- Zn₂In₂NbN₅ (P1, No. 1): DFT-r2SCAN net magnetic moment 0.00 μB/atom
- MgBe₈P₆ (P2/c, No. 13): DFT-r2SCAN shear modulus 69 GPa, Young's modulus 164 GPa
- MnGaSi (P4/nmm, No. 129): DFT-r2SCAN density 6.02 g/cm³, energy above competing phases 55 meV/atom, cohesive energy 3.75 eV/atom, states at Fermi level 0.31 per eV per atom
- Ba₃P₄ (Fdd2, No. 43): diffusion Monte Carlo on cohesion (with LDA's fixed nodes) cohesive energy by diffusion Monte Carlo 3.84 eV per atom
- Ba₂Sr₄ReTc₅O₁₈ (I4/mmm, No. 139): DFT-HSE06 formation energy -2.25 eV/atom
- spinel ZnCo₂S₄: DFT-r2SCAN shear modulus 62.9 GPa, Young's modulus 160 GPa
- Li₆SbN (Cmme, No. 67): r²SCAN+rVV10 density 2.58 g/cm³, energy above competing phases 67 meV/atom, cohesive energy 2.69 eV/atom
- Mn2C (Pnnm): DFT-r2SCAN formation energy -0.08 eV/atom
- FeCoAl₃ (I4mm, No. 107), compare: mixture: BEEF-vdW against the same mixture relaxed again energy in BEEF-vdW above the mixture of its competing phases 30 meV per atom
- AuNbSe₄ (P2₁/c, No. 14): r²SCAN+rVV10 volume 22.5 Å³/atom
- Sr₂Mo₂O₅ (Cmcm, No. 63): DFT-r2SCAN volume 13.5 Å³/atom
- Ti2AlN (P63/mmc): DFT-HSE06 formation energy -1.25 eV/atom